DFT results

According to PBE, Lu3Zn2F13 (C2/m) has a calculated minimum direct band gap of 5.45 eV.
At the HSE06 level, CsBaBi intermetallic (P4/nmm) shows a calculated minimum direct band gap of 1.16 eV.
At the HSE06 level, LiCu3SiS4 (P-43m) shows a calculated minimum direct band gap of 2.52 eV.
At the r2SCANh level, ZnBe2O3 (zinc beryllium oxide) (Imm2) shows a calculated minimum direct band gap of 4.95 eV, a theoretical density of 4.46 g/cc and an E_compound − E_competing phases of 61 meV/atom.